{"formula": "rock-salt hafnium nitride(001) surface", "case": "t_film = 11.3 Å", "xc": "PBEsol", "density of states within about 0.2 eV of the Fermi level [states/eV per atom]": 0.314}
{"formula": "orthorhombic FeCoNi(010) surface", "sg": "#44", "case": "t_film = 7.0 Å", "xc": "PBEsol", "density of states within about 0.2 eV of the Fermi level [states/eV per atom]": 1.162, "spin polarisation near the Fermi level [%]": -72.22, "largest spin moment on one atom [μB]": 2.837}
{"formula": "hexagonal La3ScGe3(11-20) surface", "sg": "#187", "case": "t_film = 11.7 Å", "xc": "r²SCAN", "density of states within about 0.2 eV of the Fermi level [states/eV per atom]": 0.475}
{"formula": "TiIrSi2", "sg": "P21/m", "case": "(001) surface, 6.0 Å film", "xc": "LDA", "density of states within about 0.2 eV of the Fermi level [states/eV per atom]": 0.830}
{"formula": "rhombohedral ZnSiSb2", "sg": "#160", "xc": "r2SCAN+SOC", "density of states within about 0.2 eV of the Fermi level [states/eV per atom]": 0.163, "mean Fermi velocity [10⁵ m/s]": 4.767}
{"formula": "tetragonal tungsten disilicide", "sg": "#139", "xc": "AM05", "density of states within about 0.2 eV of the Fermi level [states/eV per atom]": 0.082}
{"formula": "orthorhombic TaNb2N3(010) surface", "sg": "#38", "case": "t_film = 7.4 Å", "xc": "PBE", "density of states within about 0.2 eV of the Fermi level [states/eV per atom]": 0.553}
{"formula": "orthorhombic PbSiGe2", "sg": "#31", "xc": "LDA", "density of states within about 0.2 eV of the Fermi level [states/eV per atom]": 0.125}
{"formula": "rock-salt zirconium carbide", "xc": "PBEsol", "density of states within about 0.2 eV of the Fermi level [states/eV per atom]": 0.157, "mean Fermi velocity [10⁵ m/s]": 5.570}
{"formula": "rock-salt YSb", "sg": "Fm-3m", "case": "(110) surface, 13.0 Å film", "xc": "WC", "density of states within about 0.2 eV of the Fermi level [states/eV per atom]": 0.260}
{"formula": "CaCoNiAs2", "sg": "I-4m2", "xc": "PBEsol", "density of states within about 0.2 eV of the Fermi level [states/eV per atom]": 0.774, "spin polarisation near the Fermi level [%]": -33.37, "largest spin moment on one atom [μB]": 0.640}
{"formula": "Pt3Au2Cu", "case": "(100) film, about 9 Å thick (on the ordered crystal's own axes)", "xc": "PBE", "remark": "doubtful", "density of states within about 0.2 eV of the Fermi level [states/eV per atom]": 0.708}
{"formula": "rhombohedral RuNi(10-10) surface", "sg": "#166", "case": "t_film = 6.0 Å", "xc": "r²SCAN", "density of states within about 0.2 eV of the Fermi level [states/eV per atom]": 1.613}
{"formula": "B2 RuAl", "sg": "Pm-3m", "case": "(110) surface, 10.5 Å film", "xc": "r²SCAN", "density of states within about 0.2 eV of the Fermi level [states/eV per atom]": 0.903}
{"formula": "monoclinic TiPdSi2(010) surface", "sg": "#11", "case": "t_film = 5.3 Å", "xc": "PBE", "density of states within about 0.2 eV of the Fermi level [states/eV per atom]": 0.604}
{"formula": "TiNbP2", "sg": "Imm2", "xc": "PBEsol", "density of states within about 0.2 eV of the Fermi level [states/eV per atom]": 0.960, "mean Fermi velocity [10⁵ m/s]": 2.011}
{"formula": "WIrO4", "sg": "Cmmm", "xc": "PBE", "density of states within about 0.2 eV of the Fermi level [states/eV per atom]": 0.273}
{"formula": "cubic gold(001) surface", "sg": "#225", "case": "t_film = 6.1 Å", "xc": "LDA", "density of states within about 0.2 eV of the Fermi level [states/eV per atom]": 0.315}
{"formula": "NbRu2Al", "sg": "P4/mmm", "case": "(110) surface, 8.8 Å film", "xc": "PBEsol", "density of states within about 0.2 eV of the Fermi level [states/eV per atom]": 0.577}
{"formula": "Heusler Co2MnSi(110) surface", "sg": "#225", "case": "t_film = 5.9 Å", "xc": "PBEsol", "density of states within about 0.2 eV of the Fermi level [states/eV per atom]": 0.840, "spin polarisation near the Fermi level [%]": 13.21, "largest spin moment on one atom [μB]": 3.206}
{"formula": "tetragonal NbCo2Al(110) surface", "sg": "#123", "case": "t_film = 5.9 Å", "xc": "LDA", "density of states within about 0.2 eV of the Fermi level [states/eV per atom]": 0.830}
{"formula": "hexagonal MnCo(11-20) surface", "sg": "#187", "case": "t_film = 4.9 Å", "xc": "PBE", "remark": "doubtful", "density of states within about 0.2 eV of the Fermi level [states/eV per atom]": 1.990}
{"formula": "MnP-type nickel monosilicide(001) surface", "sg": "#62", "case": "t_film = 11.3 Å", "xc": "PBE", "density of states within about 0.2 eV of the Fermi level [states/eV per atom]": 0.407}
{"formula": "Ra", "sg": "Im-3m", "case": "(110) surface, 14.3 Å film", "xc": "r²SCAN", "density of states within about 0.2 eV of the Fermi level [states/eV per atom]": 1.061}